Computed values

1. subsurface phosphorus occupying an interstitial position in Rh(111), 1.8 phosphorus atoms per nm², in the most stable of the sites lying 2.15 to 4.3 Å under the surface: rev-vdW-DF2 P height above the topmost atoms of the clean surface -3.13 Å, d_min(P–Rh) 2.16 Å, Bader charge on P 0.58 e